Calculated properties

At the HSE06@PBE level, the (100) tetragonal rutile SnO2 surface (7.2 Å thick film) shows a calculated E_gap of 2.9 eV. As measured, bulk SnO2 (tetragonal, P42/mnm) has a band gap of 3.6 eV. At the DFT-PBEsol level, a (001) slab of cuprostibite (Cu2Sb) (6.2 Å thick film) shows a calculated E_gap of 0.0 eV. Experiment gives bulk Cu2Sb (P4/nmm) a band gap of 0 eV (a metal, no gap). According to PBE+D3(BJ), the (11-20) surface of GaAlN2 [P3m1] (7.9 Å film) has a calculated E_gap of 2.2 eV. At the DFT-r2SCAN level, the (11-20) surface of ScCu2N2I [P-6m2] (6.5 Å film) shows a calculated E_gap of 0.0 eV.